{"formula": "monoclinic P21/c Hf0.5Zr0.5O2 with 6.25% anion-site N doping and 3.12% of O sites vacant for charge compensation", "case": "0 GPa, Hf16Zr16O58N4 quasirandom supercell, single configuration", "xc": "r2SCAN+rVV10", "monoclinic angle [degrees]": 99.6, "volume per cation site [Å³]": 34.89}
{"formula": "a-SiO2 surface at a coverage of 4.1 F nm⁻²", "case": "etch step (*O)2SiF2 + FNO(g) → (*O)SiF3 + *ONO (FNO breaking the Si-O back bond), reacting Si: initial d(Si-F) = 1.56, 1.58 Å, d(Si-O) = 1.60, 1.61 Å, 1.61 Å bond broken, 1.45 nm² supercell", "xc": "rev-vdW-DF2//r2SCAN+rVV10", "remark": "r2SCAN+rVV10 missed its lab check on barriers; a lower path may exist; one patch of a glass that a learned potential made; one site of one small amorphous model; the surface is metastable, as it has a lower form", "activation barrier (from the adsorbed state) [eV]": 0.40, "transition-state energy (relative to the separated reactants) [eV]": 0.11, "reverse barrier [eV]": 0.17, "overall barrier (largest rise from any state to a later one) [eV]": 0.40}
{"formula": "gaseous CF2", "case": "name: difluorocarbene", "xc": "r2SCAN-D4//ωB97X-D3(BJ)", "remark": "not checked against measurements", "anion vertical detachment energy [eV]": 0.93}
{"formula": "F_Se substitutional impurity in unsupported 2D penta-PdSe2", "xc": "hybrid DFT (HSE06)", "remark": "such sites, shapes and spins missed their lab check", "net spin moment (charge +1) [μB]": 0.0, "distance from the F atom to its nearest neighbour, Se (charge +1) [Å]": 1.93, "Bader charge of the F atom (charge +1) [e]": -0.67, "net spin moment (charge 0) [μB]": 1, "distance from the F atom to its nearest neighbour, Pd (charge 0) [Å]": 2.12, "Bader charge of the F atom (charge 0) [e]": -0.70}